Calculated properties

When tetragonal AlAg₂BSe₄ (I4̄) is calculated with r2SCAN+rVV10, the calculated band gap is 1.81 eV.